HISS run on F_O in a-InGaZnO₄, O site originally coordinated by two Ga at 1.84 and 1.88 Å and one Zn at 2.03 Å (remark: a learned potential made the glass; not checked against measurements; one site in one model; includes a lasting rearrangement of the glass) finished: (+/-) CTL below the CBM = -0.93 eV